First-principles data

| compound | case | functional | minimum Si-Cu distance [Å] | Bader charge of the Si solute [e] | Δδ$_{n}$ (normal expansion, relative to clean GB) [Å] |
|---|---|---|---|---|---|
| Si-decorated Σ13 [$\bar{1}$11](431) symmetrical tilt boundary in fcc copper | occupying Cu lattice sites, 1.02 solutes per nm² | r2SCAN | 2.25 | 0.22 | 0.01 |